Simulation summary

crystal	system	functional	remark	ionization potential [eV]
germanium monoselenide (GeSe)	two-dimensional structure	DFT-HSE06	-	4.82
MgCdCl4	two-dimensional structure, +2% in-plane uniaxial strain perpendicular to the shortest lattice vector	HSE06@PBE	-	8.95
TiSnS4	two-dimensional structure, +2.4% in-plane biaxial strain	DFT-PBE	-	6.57
W3S5Te	sheet, +1.5% biaxial strain in its plane	DFT (LDA)	doubtful	5.02